DFT results

DFT-r2SCAN predicts that Au12ZnIn3 (Pmm2) has a net spin moment of 0.00 μB per atom.

B3LYP predicts that CaCd15Se16 (Im-3m) has a net spin moment of 0.00 μB per atom.

DFT-r2SCAN predicts that MgCd2Se3 (Imm2) has a net spin moment of 0.00 μB per atom.

r2SCAN+rVV10 gives BaSb2S4 (P2_1/c) a net spin moment of 0.00 μB per atom.

DFT-r2SCAN gives LiHg3 (P63/mmc) a net spin moment of 0.00 μB per atom.

DFT-r2SCAN predicts that PtZn7Ge8As12P4 (P1) has a net spin moment of 0.00 μB per atom.

DFT-r2SCAN gives NiIrSi2 (Pmc2_1) a net spin moment of 0.00 μB per atom.

DFT-r2SCAN predicts that Ca3Au5 (P-62m) has a net spin moment of 0.00 μB per atom.

DFT-r2SCAN gives Mn2GaC MAX phase a net spin moment of 0.00 μB per atom.

DFT-r2SCAN predicts that Dy2Ir2Sn (P4/mbm) (remark: 4f moments left out) has a net spin moment of 0.00 μB per atom.

HSEsol predicts that LaIn15Te8Se16 (Cm) has a net spin moment of 0.00 μB per atom.

DFT-r2SCAN gives SrMo6Te6 (P-6) a net spin moment of 0.00 μB per atom.

DFT-r2SCAN gives Y4MgCdGe4 (P4/mbm) a net spin moment of 0.00 μB per atom.

DFT-r2SCAN gives Hf3ZrO8 (P1) a net spin moment of 0.00 μB per atom.

DFT-r2SCAN gives MgZr30Sn18Si5 (R-3m) a net spin moment of 0.00 μB per atom.

r2SCAN+rVV10 predicts that Sc4O4Se3 (Amm2) has a net spin moment of 0.00 μB per atom.

DFT-r2SCAN predicts that SnSb2Te3 (P3m1) has a net spin moment of 0.00 μB per atom.

DFT-r2SCAN predicts that Nb4CuSi (P4/mcc) has a net spin moment of 0.00 μB per atom.

DFT-r2SCAN predicts that RhCu47Sn16 (Cm) has a net spin moment of 0.00 μB per atom.

r2SCANh gives Hg8Cd7TiTe8S8 (P1) a net spin moment of 0.06 μB per atom.

DFT-r2SCAN gives BaCa2(AsO4)2 (R-3) a net spin moment of 0.00 μB per atom.

DFT-r2SCAN gives LaRhSb (Pnma) a net spin moment of 0.00 μB per atom.

DFT-HSE06 gives CuAl3As2Se2 (P-4m2) a net spin moment of 0.00 μB per atom.

r2SCAN+rVV10 gives Zr3SnC (Cmcm) a net spin moment of 0.00 μB per atom.